| Crystal | Symmetry | Case | Functional | Remark | ω_max(Γ) [cm⁻¹] |
|---|---|---|---|---|---|
| SrHgO2 | P6_3/mmc, #194 | lattice fixed to that of CaHgO2 | r2SCAN+D3(BJ)-ATM | without LO-TO splitting | 824 |